Computed values

## NaLi5Zn3Se3S3 [P31m]
r2SCAN, of the electrons alone, at long wavelengths results
Δn: 0.113
optical refractive index: 2.217

## Mo5Ge2As2 [C2/m]
anisotropic Eliashberg theory in r2SCAN results
anisotropic Migdal–Eliashberg critical temperature Tc calculated with r²SCAN: 0.0 K

## Ti2Fe2Ir2ZnSi [R-3m], element: Zn
r2SCAN, harmonic results
RMS displacement of Zn along one axis at 298 K (r2SCAN): 0.063 Å

## Mg2Cu3Ge [R-3m]
r²SCAN results
theoretical density: 5.94 g/cm3
energy relative to competing phases: 33 meV atom⁻¹
cohesive energy per atom: 3.34 eV/atom
total DOS at the Fermi energy: 0.25 per eV per atom

## ordered Bi2Zr0.75Ti1.25O7 [P1]
r2SCANh results
E_form: -2.49 eV/atom

## carborundum (SiC) [P-3m1], (01-18) slab
r²SCAN results
remark: perhaps lowered by a distortion
surface energy: 3.27 J/m^2
observed: SiC (hexagonal, P63mc): mean surface energy = 3 J/m²

## SrMgZnN2 [P-3m1]
r²SCAN results
average volume per atom: 13.8 A^3/atom

## Bi2In3O8 [C2/m]
r²SCAN results
E_form: -1.47 eV/atom

## Dy4CrMn3BeB15 [Pm]
r²SCAN results
remark: 4f levels left out
calculated band gap: 0.00 eV

## SbI4(111) surface [P-43m]
r2SCAN+rVV10 results
remark: perhaps lowered by a distortion
surface energy: 0.12 J/m^2

## Ti2N2F [I4/mmm]
GGA-PBEsol results
magnetization M: 0.00 μB/atom

## LiAl2NbN4(10-1) surface [P2_1]
r²SCAN results
ionization energy: 4.64 eV

## GaSiS [R-3m]
HSE results
electron complexity factor (HSE06): 1
HSE06 electron effective mass along the lightest direction: 0.21 m0
maximum eigenvalue of the electron effective mass tensor at the HSE06 level: 0.28 m0
smallest HSE06-calculated vertical energy difference between the electron band and the next band near the CB edge: 0.47 eV
assured electron Fermi-surface complexity factor Nv*K* at the HSE06 level: 0.9
assured electron DOS mass mde calculated with the HSE06 hybrid functional: 0.22 m0

## Ta4C3N [Pm-3m]
r²SCAN results
bulk modulus K: 344 GPa

## LiSr6Mg23 [Fm-3m]
r²SCAN results
E_form: -0.06 eV/atom

## Ca4HfTi3Si4O20 [P-1], (110) surface
r²SCAN results
remark: perhaps lowered by a distortion
surface energy: 1.04 J/m^2

## RbFeN2 [Fd-3m]
r²SCAN results
average volume per atom: 15.5 A^3/atom

## CuBe3AlO5 [P6_3mc]
HSE results
calculated band gap: 3.72 eV

## HfTaAl6 [I4mm]
r²SCAN results
theoretical density: 6.66 g/cm3
energy relative to competing phases: 50 meV atom⁻¹
cohesive energy per atom: 4.84 eV/atom
total DOS at the Fermi energy: 0.31 per eV per atom

## Pd2S [P4/mmm]
r²SCAN results
E_form: -0.11 eV/atom

## Ba4SrFeW2O12 [C2/m]
r2SCAN+U results
average volume per atom: 14.8 A^3/atom

## WO3 [P2/c]
r²SCAN results
ε∞ (r2SCAN): 5.23
observed: WO3 (P21/c): electronic permittivity = 5 (300 K)

## ordered LiCaGa0.5Al0.5N2 [P2_1]
r2SCAN+rVV10 results
bulk modulus K: 120 GPa

## CoTiTe [F-43m]
r²SCAN results
remark: the magnetic order is undecided
maximum local moment m_max: 0.46 Bohr magnetons
saturation magnetization: 0.14 T
spin polarization ratio at the Fermi energy (absolute value): 42 %
FM stabilisation energy against the most favourable competing order: 2 meV per magnetic atom